gaseous InF2I, name: difluoroiodoindium / ωB97M-V//ωB97X-D3(BJ) / In 5s share of the extra electron's orbital in the relaxed anion: 42 % / In 5p share of the extra electron's orbital in the relaxed anion: 20 % / I 5p share of the extra electron's orbital in the relaxed anion: 19 % / F 2p share of the extra electron's orbital in the relaxed anion: 12 % / share of the extra electron's orbital in the relaxed anion that lies outside the free atoms' occupied shells: 7 % / root-mean-square radius of the extra electron's orbital in the relaxed anion: 2.2 Å
gaseous InMe(NHtBu), name: (tert-butylamido)(methyl)indium / ωB97M-V//ωB97X-D3(BJ) / In 5s share of the extra electron's orbital in the relaxed anion: 35 % / In 5p share of the extra electron's orbital in the relaxed anion: 30 % / C 2p share of the extra electron's orbital in the relaxed anion: 19 % / share of the extra electron's orbital in the relaxed anion that lies outside the free atoms' occupied shells: 6 % / root-mean-square radius of the extra electron's orbital in the relaxed anion: 2.2 Å